When Cd$_{3}$MgSeTe$_{3}$ in Cm is calculated with r2SCAN-L, the electron band mass is 0.12 m_e.

When alpha-Bi$_{2}$O$_{5}$Se (+4.5% biaxial strain parallel to (001)) is calculated with r2SCAN+D3(BJ), the lowest optical phonon frequency at Γ (imaginary shown as negative) is 21.14 cm^-1.

We ran DFT-HSE06 on Ag10InSn in C2/m (+3% biaxial strain in the (001) plane, other dimensions held) and found that its DOS within ~0.4 eV of E$_{F}$ is 0.238 states/eV per atom, its strain energy E$_{s}$ is 16.20 meV per atom and its average in-plane normal stress (+ tensile, − compressive) is 4.314 GPa.

We ran DFT (LDA) on MoSe$_{3}$TeV in P3m1 and found that its magnetization M is 0.12 μ_B/atom.